Calculations on a-Al₂O₃/a-InGaZnO₄ interface with a nearby oxygen vacancy (in the amorphous InGaZnO₄, 2.5 Å away from interface 2) with r2SCAN (remark: one site in one model; the glass itself may hold the carrier; a nearby site is lower; a lower state of another sort isn't counted; a lower structure may be missing; the same calculation in HSE06 missed its lab check) yield a thermodynamic charge-state transition energy (+2/0) measured from the valence band top of amorphous InGaZnO₄ of 1.40 eV.
Calculations on interstitial H near the interface of amorphous SiO2 on amorphous InGaZnO4 (model 2) (0.4 Å into the amorphous SiO2 from interface 2, bonded to 1 O at charge +1, bonded to 1 Zn at charge -1) with HISS (remark: one site in one model; one charge is only metastable; the H stays a proton, with its electrons on the stack's own atoms; its depth differs with its charge; the same calculation in HSE06 missed its lab check) yield a thermodynamic charge-state transition energy (+1/0) measured from the valence band top of amorphous InGaZnO₄ of 5.46 eV.
Calculations on an O vacancy with Mg in place of Hf beside it near the interface of amorphous HfO2 on amorphous InGaZnO4 (0.0 Å into the amorphous HfO2 from interface 1) with HISS (remark: one site in one model; one charge is only metastable; includes a wider rearrangement of the stack; the same calculation in HSE06 missed its lab check) yield a thermodynamic charge-state transition energy (0/-1) measured from the valence band top of amorphous InGaZnO₄ of 5.70 eV, a thermodynamic charge-state transition energy (0/-2) measured from the valence band top of amorphous InGaZnO₄ of 4.70 eV and a thermodynamic charge-state transition energy (-1/-2) measured from the valence band top of amorphous InGaZnO₄ of 3.71 eV.